DFT-r2SCAN run on wurtzite AlN, aluminum-site titanium adjacent to aluminum-site beryllium (Ti_Al–Be_Al), charge 0 finished: Bader charge of one N atom 1.2 Å from the defect center = -2.05 e, Bader charge of one N atom 1.9 Å from the defect center = -2.39 e, ⟨q_Bader⟩ over 2 N atoms at 2.5 Å from the defect centre = -2.15 e, ⟨q_Bader⟩ over 2 Al atoms at 2.7 Å from the defect centre = 2.40 e, ⟨q_Bader⟩ over 2 N atoms at 2.9 Å from the defect centre = -2.40 e, Bader charge of one N atom 3.3 Å from the defect center = -2.16 e